DFT results

| formula | symmetry | system | functional | remark | result | measured |
|---|---|---|---|---|---|---|
| amorphous In-Ga-Zn oxide (In:Ga:Zn = 1:2:1) | - | Ga atom (bonded to 4 O; 2.99 Å from the defect) at interstitial H (charge +1; as a hydroxyl; nearest metals Ga at 2.4 Å, Ga at 2.4 Å, Zn at 2.4 Å, Ga at 2.7 Å and Zn at 2.9 Å) | LAK on r2SCAN geometries | such values missed their lab check; a learned potential made the glass | quadrupole coupling C_Q of ⁷¹Ga 19.9 MHz | - |
| gaseous CHF=CF | - | name: 1,2-difluorovinyl radical | ωB97M-V//ωB97X-D3(BJ) | - | C 2p share of the orbital emptied by vertical ionization 70 %; F 2p share of the orbital emptied by vertical ionization 24 %; share of the orbital emptied by vertical ionization that lies outside the free atoms' occupied shells 6 %; root-mean-square radius of the orbital emptied by vertical ionization 1.3 Å | - |
| O-site N in amorphous In-Ga mixed oxide ([In]:[Ga] = 1:5) | - | Q = 0, N coordination: 3 × Ga at 1.88, 1.89, 1.93 Å | r2SCAN | a learned potential made the glass | Bader charge of that N -1.17 e | - |
| bixbyite In2O3 | Ia-3 | interstitial C | r2SCAN with HSE06 band edges | a lower state may be missing; an unsure finite-size correction; the host's gap may be too narrow | transition level above valence band (+4/+2) 2.14 eV; transition level below conduction band (+4/+2) 0.46 eV | - |
| monoclinic ZrO$_{2}$ | P2$_{1}$/c | O monovacancy, charge +1, spin 1/2, on the O site with 3 Zr at a mean 2.09 Å, about C1 symmetry, nucleus: Zr with 6 O at 2.04 to 2.26 Å, with the most spin | r2SCAN on HSE06 geometries | - | net spin on the atom (in its Voronoi cell) 0.269 electrons | - |
| α-cristobalite SiO2(101) with 4.9 single silanols per nm² | - | band of the skeletal bend at Si bonded to three Cl and O (mixed with the antisymmetric Si-Cl stretch of Cl bonded to Si; bend of OH bonded to Hf; one mode per cell) at the reacting site after the step Hf-O-H* + SiCl4 → Hf-O-SiCl3* + HCl (earlier: HfCl4 binds at O-H and loses Cl as HCl, then H2O replaces the grafted group's Cl with OH, releasing HCl (three times)), 1.6 nm² cell | rev-vdW-DF2 | such values missed their lab check in r2SCAN+rVV10; the product may have lower forms | harmonic wavenumber 613 cm-1 | - |
| Ru | P63/mmc | (20-21) surface, unreconstructed, terrace ending in a close pair of planes, vicinal to (10-11), second lowest-energy edge termination in PBEsol, whose least coordinated atom is Ru with 6 neighbours | LDA on rescaled PBEsol geometries | not checked against measurements | work function 4.8 eV | Ru (hcp, P63/mmc): work function = 4.71 eV (298 K) |
| gas-phase dissociation FeCpCl → FeCp + Cl | - | - | B2GP-PLYP-D3(BJ)//ωB97X-D3(BJ) | not checked against measurements; a ground state's spin is unsure | bond dissociation energy at 0 K 4.72 eV | - |
| gaseous ZrHF | - | name: fluorohydridozirconium | PBE0-D3(BJ)//ωB97X-D3(BJ) | not checked against measurements | vertical ionization energy 7.20 eV; adiabatic ionization energy 7.08 eV; vertical electron affinity 0.72 eV; adiabatic electron affinity 0.75 eV; anion vertical detachment energy 0.79 eV | - |
| Ni(cyclo[C(CHCH3)CHCHCHCH])(EtCp) adsorbed on Ni(111) | - | - | rev-vdW-DF2 | - | net Bader charge on the adsorbate -0.77 e; work function change on adsorption (one adsorbate per 1.32 nm²) -1.46 eV; highest harmonic wavenumber of the adsorbate 3086 cm-1 | - |
| monoclinic HfO$_{2}$ | - | Co interstitial defect, total spin moment of 2 μB in the +3 charge state and 1 μB in the +2 charge state | HSE06 | such values missed their lab check | relaxation energy (charge +3, from the geometry of charge +2) 0.86 eV; Huang Rhys factor (charge +3, from the geometry of charge +2) 19; effective phonon energy (charge +3, along the +3/+2 configuration coordinate) 38 meV; relaxation energy (charge +2, from the geometry of charge +3) 0.88 eV; Huang Rhys factor (charge +2, from the geometry of charge +3) 19; effective phonon energy (charge +2, along the +3/+2 configuration coordinate) 38 meV | - |
| the reaction Si(CH3)3(N(C(CH3)(NCH(CH3)2))(CH(CH3)2))* → iPr-amd* + Si(CH3)3* on Cu(111) | - | iPr-amd: N,N'-diisopropylacetamidinate | RPBE//rev-vdW-DF2 | not checked against measurements | reaction energy (each species adsorbed separately) 0.53 eV | - |
| bare (100) face of TiN | - | reaction Hf(MeCp)2Me(OMe) → C14H19HfO* + H* (by C-H scission, with the H going to the surface's N; Hf(MeCp)2Me(OMe) = methoxo(methyl)bis(methylcyclopentadienyl)hafnium), 1.16 nm² supercell | r2SCAN+rVV10 | not checked against measurements | reaction energy (from the separated reactants to the adsorbed products) -0.57 eV | - |
| V_O defect in the interface region of a-Al$_{2}$O$_{3}$ on a-InGa$_{3}$Zn$_{2}$O$_{8}$ | - | 0.7 Å from interface 1 on the amorphous Al$_{2}$O$_{3}$ side | HISS | one site in one model; one charge is only metastable; a lower structure may be missing; the same calculation in HSE06 missed its lab check | transition level above valence band of amorphous InGa3Zn2O8 (+2/+1) 5.34 eV; transition level above valence band of amorphous InGa3Zn2O8 (+2/0) 4.71 eV | - |
| beta-Si$_{3}$N$_{4}$ | P6$_{3}$/m | vacancy–Si complex (V$_{\mathrm{N}}$–Si$_{\mathrm{N}}$), charge-state-specific ground-state geometry | r2SCAN | not checked against measurements | relaxation volume (charge 0) 12.0 Å³; slope of the formation energy with tensile biaxial strain in the (001) plane (charge 0) -262 meV/%; slope of the formation energy with tensile strain under uniaxial stress along [100] (charge 0, minimum over orientations) -359 meV/%; slope of the formation energy with tensile strain under uniaxial stress along [100] (charge 0, maximum over orientations) 91 meV/% | - |
| corundum (Al$_{2}$O$_{3}$) | - | interstitial Al, charge +1, atom: Al with 3 O at 1.79 to 1.80 Å and 1 Al at 2.18 Å, bonded to the defect's own Al | r2SCAN ΔSCF | such values missed their lab check, which had only other elements | core-level Al 2p binding-energy shift (relative to the perfect crystal) -2.53 eV; initial-state part of the Al 2p shift (relative to the perfect crystal) -2.02 eV; final-state (screening) part of the Al 2p shift (relative to the perfect crystal) -0.51 eV | - |
| C$_{2}$H$_{5}$(ads) on Si-terminated MoSi$_{2}$(112), tetragonal phase | - | - | rev-vdW-DF2 | - | shortest bond from adsorbate C to surface Si 1.91 Å; C-H bond length within the adsorbate 1.10 Å; C-C bond length within the adsorbate 1.53 Å | - |
| α-PbO$_{2}$-structured TiO$_{2}$ with 2 In_Ti and 2 Ta_Ti substitutions in 8 formula units | - | minimum-energy configuration among those examined, no residual stress, sp. gr. P$\bar{1}$ | r2SCAN+rVV10 | not checked against measurements; the α-PbO2-type cell's phonons weren't tested | mean bond length of In 2.154 Å; effective coordination number of In 5.9; mean bond length of Ta 1.970 Å; effective coordination number of Ta 5.6; mean bond length of Ti 1.934 Å; effective coordination number of Ti 5.3 | - |
| the aqueous cleavage of the Si-N bond of Si(OH)3-NH2 (a cluster model of silicon nitride) by water | - | 2 further explicit waters, in pure water, associative path | ωB97M-V/C-PCM//B3LYP-D4 | this method missed its lab check; the change with temperature is unreliable; ωB97M-V's Si-N barriers are far below those from measured etch rates | log10 of the Eyring rate per bond in s⁻¹ (80 °C, in pure water) 1.9; log10 of the Eyring rate per bond in s⁻¹ (160 °C, in pure water) 2.2 | - |
| diamond cubic Si | - | substitutional N atom, net charge +1 per defect, number density 1 x 10^20/cm^3, scattering by free charge carriers excluded | PBEsol (partly with r2SCAN force constants) + T-matrix and Boltzmann transport | the same calculation in r2SCAN missed its lab check on dopants that give free carriers | mean phonon-defect scattering rate from the mass change alone (1 THz) 0.0080 ns⁻¹; mean phonon-defect scattering rate from the mass change alone (1.5 THz) 0.042 ns⁻¹; mean phonon-defect scattering rate from the mass change alone (2 THz) 0.14 ns⁻¹; mean phonon-defect scattering rate from the mass change alone (3 THz) 1.4 ns⁻¹; mean phonon-defect scattering rate from the mass change alone (4 THz) 7.8 ns⁻¹; mean phonon-defect scattering rate from the mass change alone (6 THz) 22 ns⁻¹ | - |
| amorphous phase of Si$_{2}$N$_{2}$O | - | one H2 molecule | transition-state theory on r2SCAN+rVV10 | not checked against measurements; a learned potential made the glass; uncertain by an order of magnitude or more; a real film may be far more permeable | log10 of the permeability in mol/(m s Pa) (dilute gas, 25 °C, median over 5 cells) -35.4; log10 of the permeability in mol/(m s Pa) (dilute gas, 200 °C, median over 5 cells) -27.3; log10 of the permeability in mol/(m s Pa) (dilute gas, 400 °C, median over 5 cells) -23.2; log10 of the permeability in mol/(m s Pa) (dilute gas, 900 °C, median over 5 cells) -19.0 | - |
| gaseous AsCl3 | - | name: arsenic trichloride | PBE0-D3(BJ)//ωB97X-D3(BJ) | not checked against measurements | adiabatic ionization energy 10.25 eV; adiabatic electron affinity 1.81 eV; anion vertical detachment energy 3.80 eV | - |
| 4H-SiC(0001), with one OH on each top Si atom | - | tetrakis(dimethylamido)hafnium adsorbed, 0.98 nm² cell | r2SCAN+rVV10 | on the hexagonally stacked one of this polytype's two terraces | shortest distance from the molecule's N to the surface's H 1.66 Å; elongation of the molecule's most stretched Hf-N bond on adsorption 4 %; net Bader charge of the adsorbed molecule 0.14 e | - |
| isolated neutral N–Ne diatomic system | - | lowest-lying state found, measured from the free-atom dissociation limit | scalar-relativistic PBE0 | not checked against measurements | interaction energy (1.3 Å apart) 5.733 eV; interaction energy (1.4 Å apart) 4.683 eV; interaction energy (1.5 Å apart) 3.970 eV; interaction energy (1.6 Å apart) 2.727 eV; interaction energy (1.8 Å apart) 1.270 eV; interaction energy (2 Å apart) 0.580 eV | - |
| pristine W(110) | - | bis(ethylcyclopentadienyl)ruthenium adsorbed, surface cell area 1.13 nm², p = 10 Pa | transition-state theory on optB88-vdW//r2SCAN+rVV10 | not checked against measurements; crowded by its periodic images; the adsorbed molecule has a nearly broken bond | log10 of the equilibrium fractional coverage by the intact molecule, ignoring reactions (250 °C) 0.0 | - |
| polar o-ZrO$_{2}$ with 3.12% of the cations replaced by Te | - | zero pressure, single Zr$_{31}$TeO$_{64}$ SQS realization, uniform (no nucleation or domain walls) switching through the tetragonal phase | r2SCAN+rVV10 | - | mean travel of the anions relative to the cations 0.569 Å; effective charge of an anion over its travel -1.93 e | - |
| wurtzite GaN with Li on 8.33% of the cation sites and Hf on 16.7% of the cation sites | - | stress-free, one quasi-random Ga36Hf8Li4N48 cell | PBEsol | not checked against measurements | electromechanical coupling kt² 8.0 % | - |
| Sc(CH3NCH2)(N(CH3)2)2 adsorbed on Al/Sc-terminated Al3Sc(111) | - | - | rev-vdW-DF2 | - | shortest bond from adsorbate Sc to surface Al 2.86 Å; shortest bond from adsorbate Sc to surface Sc 3.23 Å; shortest bond from adsorbate C to surface Al 2.14 Å; shortest bond from adsorbate C to surface Sc 2.35 Å; shortest bond from adsorbate H to surface Sc 2.17 Å; shortest bond from adsorbate N to surface Al 2.03 Å | - |
| an adlayer of TiCp on Si-terminated TiSi(210) (axes b < c < a) | - | 0.97 nm² cell | rev-vdW-DF2 | not checked against measurements | mean formation energy per adsorbate (1.0 per nm², against Ti(s), CH4(g) and H2(g)) 4.21 eV; mean formation energy per adsorbate (2.1 per nm², against Ti(s), CH4(g) and H2(g)) 4.15 eV; mean formation energy per adsorbate (4.1 per nm², against Ti(s), CH4(g) and H2(g)) 4.16 eV | - |
| amorphous InGaZnO4 | - | In atom (neighbours O at 2.11, 2.11, 2.12 and 2.17 Å; nearest metal Zn at 3.06 Å; 2.14 Å from the defect) at an O vacancy (charge +1; the missing O was bonded to 2 In, 1 Ga and 1 Zn; nearest metals In at 2.1 Å, In at 2.2 Å, Ga at 2.4 Å, Zn at 2.5 Å and In at 3.2 Å) | HSE06 on r2SCAN geometries | a learned potential made the glass; this form is never the stable one in HSE06 | net s spin on the atom (in its PAW sphere) 0.051 electrons; net p spin on the atom (in its PAW sphere) 0.035 electrons; net d spin on the atom (in its PAW sphere) 0.012 electrons | - |
| amorphous multicomponent oxide with In, Ga and Zn cations in a mole ratio of 5:1:6 | - | O atom (bonded to 2 In, 1 Ga and 1 Zn; 3.97 Å from the defect) at an O vacancy holding two H (charge 0; as two H on metals; the missing O was bonded to 1 In and 3 Zn; nearest metals Zn at 1.9 Å, Zn at 1.9 Å, In at 2.1 Å, Zn at 2.2 Å and In at 3.6 Å) | HSE06 on r2SCAN geometries | such values missed their lab check; a learned potential made the glass | quadrupole coupling C_Q of ¹⁷O 3.45 MHz | - |
| coherent rutile TiO$_{2}$/GeO$_{2}$ multilayer with periodic (110) stacking | - | 2 and 1 cation planes in turn, stress-free, space group Cmmm | r2SCAN+rVV10 | not checked against measurements | share of O in the valence band edge 0.99; share of Ti in the conduction band edge 0.83; share of Ge in the conduction band edge 0.09; share of O in the conduction band edge 0.08 | - |